Crystal & System & Theory & Remark & Infrared band strength per cell for out-of-plane polarisation [km/mol] \\
\hline
amorphous SiO₂ slab bearing 4.1 OH per square nanometer of surface & band of the rock of CH3 bonded to Si (mixed with the motion of the slab's own bonds; the 3rd highest in wavenumber of 3 such; one mode per cell) at the reacting site after the step O-H* + SiMe3Cl → O-SiMe3* + HCl, 1.5 nm² cell & r²SCAN+rVV10 & not checked against measurements; one small patch, and a learned potential made the glass; the product may have lower forms; less sure, as it couples to atoms that were held & 3.3 \\